DFT results

We ran r²SCAN on cubic CaPd10P3 (space group Fm-3m) and found that its real part ε_1 of the complex permittivity for 633 nm light is -5.7 and its imaginary dielectric function ε_2(633 nm) is 18. When orthorhombic CeRhSb (space group Pnma) is calculated with r²SCAN, the real part ε_1 of the complex permittivity for 633 nm light is 6.2 and the imaginary dielectric function ε_2(633 nm) is 17. When tetragonal HfV4Mn5 (space group P4/mmm) is calculated with r²SCAN, the real part ε_1 of the complex permittivity for 633 nm light is 4.8 and the imaginary dielectric function ε_2(633 nm) is 18. When orthorhombic Mg6Pd2Bi (space group Immm) is calculated with r²SCAN, the real part ε_1 of the complex permittivity for 633 nm light is -14 and the imaginary dielectric function ε_2(633 nm) is 17. We ran r2SCAN+rVV10 on tetragonal La4PTe3 (space group I4/mmm) and found that its real part ε_1 of the complex permittivity for 633 nm light is 3.7 and its imaginary dielectric function ε_2(633 nm) is 2.5. When rhombohedral Mg4RhAu2 (space group R-3m) is calculated with r²SCAN, the real part ε_1 of the complex permittivity for 633 nm light is -9.4 and the imaginary dielectric function ε_2(633 nm) is 19. We ran r²SCAN on hexagonal CaAg2Ga3 (space group P6/mmm) and found that its real part ε_1 of the complex permittivity for 633 nm light is -9.9 and its imaginary dielectric function ε_2(633 nm) is 11. When monoclinic Ir4GeSi3 (space group Pm) is calculated with r²SCAN, the real part ε_1 of the complex permittivity for 633 nm light is 10 and the imaginary dielectric function ε_2(633 nm) is 8.1. We ran r2SCAN+rVV10 on hexagonal HfZrBiSb (space group P-6m2) and found that its real part ε_1 of the complex permittivity for 633 nm light is 2.3 and its imaginary dielectric function ε_2(633 nm) is 16. We ran r²SCAN on Y3Os (space group Pnma) and found that its real part ε_1 of the complex permittivity for 633 nm light is 2.9 and its imaginary dielectric function ε_2(633 nm) is 20. We ran r²SCAN on La2Cu (space group I4/mmm) and found that its real part ε_1 of the complex permittivity for 633 nm light is -8.4 and its imaginary dielectric function ε_2(633 nm) is 21. When orthorhombic ZnGa (space group Cmcm) is calculated with r²SCAN, the real part ε_1 of the complex permittivity for 633 nm light is -42 and the imaginary dielectric function ε_2(633 nm) is 40. When orthorhombic Ba3Ag3Al8 (space group Immm) is calculated with r²SCAN, the real part ε_1 of the complex permittivity for 633 nm light is 0.33 and the imaginary dielectric function ε_2(633 nm) is 23. We ran r²SCAN on tetragonal Pd5HgSe (space group P4/mmm) and found that its real part ε_1 of the complex permittivity for 633 nm light is -6.5 and its imaginary dielectric function ε_2(633 nm) is 22. When tetragonal Ba2RhAu3Sn4 (space group P-4m2) is calculated with r²SCAN, the real part ε_1 of the complex permittivity for 633 nm light is -5.3 and the imaginary dielectric function ε_2(633 nm) is 14. We ran r²SCAN on orthorhombic ScMg2Al (space group Cmcm) and found that its real part ε_1 of the complex permittivity for 633 nm light is -8.7 and its imaginary dielectric function ε_2(633 nm) is 23. When tetragonal CaLaBi (space group I4/mmm) is calculated with r2SCAN+rVV10, the real part ε_1 of the complex permittivity for 633 nm light is 9.1 and the imaginary dielectric function ε_2(633 nm) is 9.2. When Ru4Rh4Pt (space group I4/mmm) is calculated with r²SCAN, the real part ε_1 of the complex permittivity for 633 nm light is -36 and the imaginary dielectric function ε_2(633 nm) is 40. When Cu8Sn (space group I4/mmm) is calculated with r²SCAN, the real part ε_1 of the complex permittivity for 633 nm light is -12 and the imaginary dielectric function ε_2(633 nm) is 5.3. When ScTaNb4 (space group P-1) is calculated with r²SCAN, the real part ε_1 of the complex permittivity for 633 nm light is -11 and the imaginary dielectric function ε_2(633 nm) is 19. When tetragonal SrPd2P2 (space group P4/mmm) is calculated with r²SCAN, the real part ε_1 of the complex permittivity for 633 nm light is 0.48 and the imaginary dielectric function ε_2(633 nm) is 10. We ran r²SCAN on rhombohedral ScHfPSe (space group R3m) and found that its real part ε_1 of the complex permittivity for 633 nm light is 0.34 and its imaginary dielectric function ε_2(633 nm) is 10. We ran r²SCAN on orthorhombic CaNi2P4 (space group Fddd) and found that its real part ε_1 of the complex permittivity for 633 nm light is 5.8 and its imaginary dielectric function ε_2(633 nm) is 13. When CuIn3Sn (space group C2/m) is calculated with r²SCAN, the real part ε_1 of the complex permittivity for 633 nm light is -32 and the imaginary dielectric function ε_2(633 nm) is 23.